{"formula": "monoclinic hafnium(IV) oxide", "sg": "P2₁/c", "case": "nearest-neighbor Al_Hf–Al_Hf pair", "xc": "hybrid DFT (HSE06)", "total magnetic moment in charge state 0 [μ_B]": 0, "total magnetic moment in charge state -2 [μ_B]": 0}